Simulation summary

In2Hf2O7 (space group No. 227), external pressure of 6 GPa; GGA-PBEsol (remark: doubtful: the gap is so narrow that the bands may be inverted); harmonic average of the effective mass of holes over crystal directions: 1.237 m_e